When Ta4S3Se5 (Pm) is calculated with optB88-vdW (remark: doubtful), the near-Fermi-level density of states (DOS, window half-width ≈ 0.4 eV) is 0.631 states/eV per atom.
When rhombohedral HgCaF$_{3}$ (No. 161) is calculated with BLYP, the near-Fermi-level density of states (DOS, window half-width ≈ 0.2 eV) is 0.444 states/eV per atom.
When Sn3C2Ge (Imm2) is calculated with optB88-vdW, the ΔE$_{f}$ is 0.68 eV atom⁻¹.
When rhombohedral CeLaH$_{6}$ (No. 166) (-3.6% biaxial strain parallel to (11$\bar{2}$0), zero out-of-plane strain) is calculated with GGA-PBEsol, the theoretical E$_{g}$ is 0.00 eV.
When monoclinic PtPdI$_{4}$ (No. 7) is calculated with LDA (remark: without LO-TO splitting), the highest phonon wavenumber at q = 0 (without LO–TO splitting) is 214 cm-1.
When CoCu (Cmmm) is calculated with PET-OMat-S (machine-learned potential), the V/N is 11.4 Å³/atom.
When a sheet of In4TeSeS2 is calculated with LDA (remark: doubtful), the CBM depth below vacuum is 4.35 eV.
We ran r²SCAN on La5AgPb3 (P63/mcm) (+2.4% biaxial strain in the (10-10) plane, other dimensions held) and found that its E$_{strain}$ is 11.63 meV atom⁻¹ and its average in-plane stress (tensile positive) is 2.318 GPa.
When CsSb (F-43m) is calculated with revTPSS, the near-Fermi-level density of states (DOS, window half-width ≈ 0.2 eV) is 5.407 states/eV per atom and the avg. Fermi velocity v$_{F}$ is 0.616 10⁵ m/s.
When orthorhombic ordered Ga$_{0.2}$Al$_{0.8}$P (No. 44) is calculated with GGA-PBEsol (remark: doubtful), the effective mass of electrons is 0.33 m_0.
When tetragonal ordered TiGe$_{0.5}$Si$_{0.5}$ (No. 123) is calculated with MACE-MPA-0 (machine-learned potential) (remark: without LO-TO splitting), the highest phonon wavenumber at q = 0 (without LO–TO splitting) is 340 cm-1.
When trigonal vanadium diselenide (No. 164) (+2.25% biaxial strain parallel to (0001), zero out-of-plane strain) is calculated with LDA, the near-Fermi-level density of states (DOS, window half-width ≈ 0.4 eV) is 0.682 states/eV per atom and the largest on-site spin moment is 0.645 μB.
When cubic BiFeNb (No. 216) (at the lattice parameters of NbFeSb) is calculated with GGA-PBEsol, the magnetic moment is 0.00 μB/atom.
We ran PET-OMAD-S (machine-learned potential) on Cd3Zn3STe5 (Cm) and found that its bulk modulus is 46 GPa.
We ran PBE0@PBE on Ge3Si3N8 (C2) (-1% biaxial strain in the (010) plane) and found that its theoretical E$_{g}$ is 5.27 eV.
When tetragonal ordered Cd$_{0.2}$Zn$_{0.8}$S (No. 119) is calculated with PBE+D4, the harmonic mean of the directional hole effective masses is 0.354 m_0.
We ran TPSS on monoclinic ordered Mg$_{0.5}$Hg$_{0.5}$WO$_{4}$ (No. 3) (remark: doubtful) and found that its harmonic mean of the directional hole effective masses is 2.287 m_0.
When rhombohedral RuLiF$_{6}$ (No. 148) is calculated with MACE-MPA-0 (machine-learned potential), the V/N is 14.4 Å³/atom.
We ran LDA on trigonal ReMo$_{2}$TiS$_{8}$ (No. 156) (remark: doubtful: the smearing may have much effect on the result) and found that its largest on-site spin moment is 0.000 μB.
We ran GGA-PBEsol on orthorhombic ordered Ta$_{0.5}$Nb$_{0.5}$P (No. 44) (ordered, space group Imm2, 33% unlike pairs) and found that its V/N is 15.5 Å³/atom.
We ran SevenNet-l3i5 (machine-learned potential) on orthorhombic Ti$_{2}$SnBaO$_{6}$ (No. 38) and found that its V/N is 13.5 Å³/atom.
When monoclinic ordered Hf$_{0.5}$Zr$_{0.5}$Cl$_{4}$ (No. 3) is calculated with HSE06@PBE, the theoretical E$_{g}$ is 5.20 eV.
We ran HSE06@PBE on hexagonal silica (No. 180) (under biaxial strain of +1% in the (0001) plane) and found that its theoretical E$_{g}$ is 7.35 eV. When unstrained SiO2 (amorphous, fused silica) is measured, the band gap is 9.0 eV (298 K).
We ran r²SCAN on trigonal HgPbTe$_{2}$ (No. 156) and found that its V/N is 41.2 Å³/atom.